DFT results

Sc$_{2}$Ni$_{2}$Si (C2/c, no. 15), (010) surface, d$_{slab}$ = 5.0 Å / DFT-PBEsol / density of states within about 0.2 eV of the Fermi level: 0.830 states/eV per atom